Computed values

Q: What does r2SCAN+rVV10 give for a free-standing (001) slab of antipolar orthorhombic (Pbca) Hf0.5Zr0.5O2 with 6 cation layers (layered order with alternate Hf and Zr planes, 10.0 × 5.2 × 5.1 Å reference cell for indices, +3% biaxial lattice strain, no surface passivation) (remark: not checked against measurements; it may have no barrier to the lower form; only metastable)?
A: The effective coordination number in cation layer 1 (counted from the face with the higher vacuum level) is 4.9, the effective coordination number in cation layer 2 (counted from the face with the higher vacuum level) is 6.3, the effective coordination number in cation layer 3 (counted from the face with the higher vacuum level) is 6.4, the effective coordination number in cation layer 4 (counted from the face with the higher vacuum level) is 6.4, the effective coordination number in cation layer 5 (counted from the face with the higher vacuum level) is 6.3 and the effective coordination number in cation layer 6 (counted from the face with the higher vacuum level) is 4.9.

Task: estimate the HSE06 hybrid DFT result for missing O atom near the interface of amorphous La2O3 with amorphous SiO2 (d = 2.9 Å into a-La2O3 from interface 2, 4 La nearest neighbors, EF − EV(a-La2O3) = 0, O2-molecule chemical potential) (remark: one site in one model; includes a wider rearrangement of the stack; the carrier is trapped on other atoms nearby; not converged with the cell's size; not checked against measurements).
Answer: formation energy (charge +1) 1.88 eV